Q: What does HSE06 give for LiHS [Pmc21]?
A: The computed band gap is 4.68 eV.

Task: estimate the r2SCAN result for K2MgZrSe3S [C2/m] (C2/m order with 44% unlike pairs).
Answer: energy relative to the Pm order 7.867 meV/atom

Task: estimate the PBEsol+D3(BJ)+U result for an atomically thin sheet of ordered NaBr₀.₅I₀.₅ (remark: doubtful).
Answer: electron affinity 2.10 eV

Task: estimate the GLLB-SC result for Sr2AsCl [R-3m].
Answer: mean electron mass 0.51 m_e

Task: estimate the WC result for LaAuSeSO₈ [P3m1] (remark: doubtful: it includes the strain energy of another functional's geometry).
Answer: energy of formation -1.16 eV/atom

Q: What does MN12-L give for B1 AlN (uniaxial [001] strain of -0.75%)?
A: The mean electron mass is 0.35 m_e.

Task: estimate the HLE17 result for CBrN [Pmmn] ((010) in-plane biaxial strain of +1.6%, no out-of-plane cell relaxation).
Answer: computed smallest direct gap 5.610 eV

Q: What does r2SCAN give for Mn₃FePd₄ [P2/m] ((001) in-plane biaxial strain of +1%, no out-of-plane cell relaxation)?
A: The density of states within about 0.2 eV of the Fermi level is 0.495 states/eV per atom, the spin polarisation near the Fermi level is -52.97 % and the largest spin moment on one atom is 4.082 μB.

Task: estimate the r2SCAN+rVV10 result for GeWSSe₃ [Pm] (at the lattice parameters of SnWSSe₃).
Answer: density of states within about 0.2 eV of the Fermi level 0.196 states/eV per atom

Task: estimate the rSCAN result for CsNaTeSe [P3m1].
Answer: computed band gap 0.66 eV

Task: estimate the vdW-DF3-opt2 result for Hg₃SeTe₂ [Cc].
Answer: computed band gap 0.00 eV

Q: What does HLE17 give for CrPt₁₂Zn₃ [P4/mmm]?
A: The density of states within about 0.4 eV of the Fermi level is 0.868 states/eV per atom, the spin polarisation near the Fermi level is 10.63 % and the largest spin moment on one atom is 3.879 μB.